- GaF3(01-12) at its sixfold site, reaction Ga(OCH3)2* + F* + Si(CH3)3(OCH3)(g) → Ga(OCH3)3* + SiF(CH3)3(g) at a top Ga atom (originally bonded to 6 F), 2.01 nm² cell: RPBE//r2SCAN+rVV10 (remark: not checked against measurements; a state may be metastable) reaction energy of the ligand's uptake 0.21 eV
- clean β-Ga2O3(010) surface, reaction Ga(OiPr)2* + iPrOH(g) → Ga(OiPr)3* + H* (on O) at a top Ga atom (originally bonded to 3 O), 1.37 nm² slab cell: ωB97M-V//r2SCAN+rVV10 (remark: not checked against measurements; a state may be metastable; the surface is metastable, as it has a lower form) reaction energy of the ligand's uptake -1.26 eV
- bare NiO(100), reaction NiCl2* + pyridine(g) → NiCl2(py)* (py = pyridine) at a top Ni atom (originally bonded to 5 O), 1.38 nm² cell: HSE06-D3(BJ)//r2SCAN+rVV10 (remark: not checked against measurements) reaction energy of the ligand's uptake -1.40 eV
- F-terminated bixbyite In2O3(111) (3.4 F nm⁻²), reaction In* + F* + Hdmae(g) → In(dmae)* + HF(g) (dmae = 2-dimethylaminoethoxide) at a top In atom (originally bonded to 3 O and 3 F), 1.78 nm² slab cell: ωB97M-V//r2SCAN+rVV10 (remark: not checked against measurements) reaction energy of the ligand's uptake -0.79 eV
- β-Si3N4(0001) with 6.0 F and 6.0 NH per nm², reaction Si* + F* + Zn(C2H5)2(g) → Si(C2H5)* + ZnF(C2H5)(g) at a top Si atom (originally bonded to 3 N and 1 F), 1.50 nm² cell: r2SCAN+rVV10 (remark: not checked against measurements) reaction energy of the ligand's uptake 0.45 eV
- α-PdCl2(110) slab, reaction Pd(OCH3)* + Cl* + CH3OH(g) → Pd(OCH3)2* + HCl(g) at a top Pd atom (originally bonded to 4 Cl), 1.55 nm² slab cell: rev-vdW-DF2//r2SCAN+rVV10 (remark: not checked against measurements) reaction energy of the ligand's uptake 0.70 eV
- amorphous SiO2 with a free OH coverage of 1.4 per nm², reaction Si(OiPr)* + iPrOH(g) → Si(OiPr)2* + H* (on O) at a top Si atom (originally bonded to 4 O), 1.45 nm² slab cell: RPBE//r2SCAN+rVV10 (remark: not checked against measurements; a state may be metastable; another Si also takes a fifth neighbour, which the equation doesn't show; one patch of a glass that a learned potential made; the site is in a strained three-membered ring; the surface is metastable, as it has a lower form) reaction energy of the ligand's uptake -0.29 eV
- clean CoO(100) slab, reaction Co(hfac)* + Hhfac(g) → Co(hfac)2* + H* (on O) at a top Co atom (originally bonded to 5 O), 1.42 nm² slab cell: HSE06-D3(BJ)//r2SCAN+rVV10 (remark: not checked against measurements; crowded by its periodic images) reaction energy of the ligand's uptake -1.39 eV
- fluorinated monoclinic HfO2(-111), with 18.3 F per nm², reaction Hf(hfac)3* + F* + Hhfac(g) → Hf(hfac)4* + HF(g) at a top Hf atom (originally bonded to 6 F; already out on the surface, 6.3 Å from its lattice site), in a rebuilt form of the surface, 1.31 nm² cell: rev-vdW-DF2//r2SCAN+rVV10 (remark: not checked against measurements; crowded by its periodic images; the surface has many rebuilt forms, and lower ones may exist; the surface is metastable, as it has a lower form) reaction energy of the ligand's uptake 0.34 eV
- (110) surface of CuCl, reaction Cu* + en(g) → Cu(en)* (en = ethylenediamine) at a top Cu atom (originally bonded to 3 Cl), 1.60 nm² slab cell: r2SCAN+rVV10 (remark: not checked against measurements; the whole slab distorted, so it may not be the real surface) reaction energy of the ligand's uptake -1.76 eV
- six-coordinate site of α-AlF3(01-12), reaction Al* + F* + iPrOH(g) → Al(OiPr)* + HF(g) at a top Al atom (originally bonded to 6 F), 1.92 nm² slab cell: rev-vdW-DF2//r2SCAN+rVV10 (remark: not checked against measurements) reaction energy of the ligand's uptake -0.03 eV
- adatom-bearing W(110), reaction W(CO)3* + CO(g) → W(CO)4* at the added W atom (originally bonded to 4 W), 1.77 nm² slab cell: RPBE//r2SCAN+rVV10 (remark: not checked against measurements; a state may be metastable) reaction energy of the ligand's uptake -1.38 eV
- (111) surface of SrF2, reaction SrBr* + F* + HBr(g) → SrBr2* + HF(g) at a top Sr atom (originally bonded to 7 F), 1.29 nm² slab cell: r2SCAN+rVV10 (remark: not checked against measurements; a state may be metastable) reaction energy of the ligand's uptake -0.16 eV
- (101) surface of ZnF2, reaction Zn* + F* + SiCl4(g) → ZnCl* + SiFCl3(g) at a top Zn atom (originally bonded to 5 F), 1.32 nm² slab cell: r2SCAN+rVV10 (remark: not checked against measurements) reaction energy of the ligand's uptake -0.95 eV
- bare bixbyite Y2O3(111), reaction Y(dmae)2* + Hdmae(g) → Y(dmae)3* + H* (on O) (dmae = 2-dimethylaminoethoxide) at a top Y atom (originally bonded to 5 O), 1.94 nm² cell: HSE06-D3(BJ)//r2SCAN+rVV10 (remark: not checked against measurements; a state may be metastable) reaction energy of the ligand's uptake -1.94 eV
- (001) surface of SnF4, reaction Sn* + N2H4(g) → Sn(N2H4)* at a top Sn atom (originally bonded to 6 F), 1.65 nm² slab cell: HSE06-D3(BJ)//r2SCAN+rVV10 (remark: not checked against measurements) reaction energy of the ligand's uptake -1.50 eV
- (10-14) surface of MnCl2, reaction Mn* + Cl* + CF3COOH(g) → Mn(CF3COO)* + HCl(g) at a top Mn atom (originally bonded to 5 Cl), 1.58 nm² slab cell: HSE06-D3(BJ)//r2SCAN+rVV10 (remark: not checked against measurements) reaction energy of the ligand's uptake 0.27 eV
- YF3(010) plus one YF3 unit, reaction Y(CH3)* + F* + Al(CH3)3(g) → Y(CH3)2* + AlF(CH3)2(g) at the added Y atom (originally bonded to 6 F), 1.66 nm² slab cell: r2SCAN+rVV10 (remark: not checked against measurements) reaction energy of the ligand's uptake 0.89 eV
- PbF2(111) in the β phase, reaction Pb* + F* + SiCl4(g) → PbCl* + SiFCl3(g) at a top Pb atom (originally bonded to 7 F), 1.35 nm² slab cell: r2SCAN+rVV10 (remark: not checked against measurements; may include a rearrangement of the surface) reaction energy of the ligand's uptake -0.98 eV